{"compound": "NbSbP2O10", "space_group": "P4mm, tetragonal", "method": "r²SCAN+D3(BJ)-ATM", "remark": "doubtful: it includes the strain energy of another functional's geometry", "energy of mixing from NbPO5 and SbPO5 in the P4/nmm structure [meV/atom]": 5.701}